Computed values

Within DD-RSH-CAM, C₁₀H₁₀F₆ClN₂P (C2/m, monoclinic) (remark: doubtful: the cell may not be fully relaxed) is found to have a theoretical min. direct gap of 7.662 eV.

ScBiO₄ (Cmmm, orthorhombic) (under biaxial strain of +1% in the (010) plane) was studied in GW (G₀W₀@HSE06), where its strong-absorption edge at α = 10 × 10⁴ cm⁻¹ equals 3.444 eV, its optical reflectance for 589 nm light equals 14.73 %, its index of refraction at 589 nm equals 2.245, its extinction coefficient κ (λ = 589 nm) equals 0.000, its index of refraction at 193 nm equals 2.146 and its extinction coefficient κ (λ = 193 nm) equals 0.475.

Cs₂PtI₆ (Fm3̄m, cubic) (under biaxial strain of +1.5% in the (111) plane) was studied in PET-MAD-S 1.6 (machine-learned potential), where its energy relative to the unstrained structure equals 1.130 meV per atom and its avg. in-plane stress (+ = tension) equals 0.271 GPa.

Within LDA, CsRbBr2Cl4 (R-3m) is found to have a hole effective mass (harmonic mean over directions) of 1.386 mₑ.